Calculated properties

We ran GFN1-xTB (tight binding) on ordered Sn0.5Ge3.5C in #119 and found that its average volume per atom is 20.0 Å³ per atom.
We ran GAM on Cd4ZnHgSe6 in #1 and found that its calculated bandgap energy is 0.28 eV.
We ran HSE06 on TlHBr2 in #140 and found that its calculated bandgap energy is 3.11 eV.
When LaGa6AlN8 in #111 is calculated with HSE06, the calculated smallest direct gap is 3.023 eV.